Within DFT (PBEsol), the (100) surface of Mn2LaGeSi (#107) (8.0 Å film) is found to have a work function φ of 4.02 eV. Within BEEF-vdW, a neutral Fe-on-Pt antisite (site 1 of 2) in Pt3Fe (#139) (32-atom cell, Fe-rich) (remark: doubtful: it includes the strain energy of another functional's geometry) is found to have a defect formation energy of -0.72 eV. Pt2Ni3 (Pm) was studied in MACE-MPA-0 (machine-learned potential), where its V/N equals 13.1 Å3/atom. Ga substituting for Sn (site 3 of 6) in Sn6Ge3Si5 (#8) (1 in 18) was studied in DFT (PBEsol), where its calculated electronic gap between occupied and empty levels equals 0.000 eV.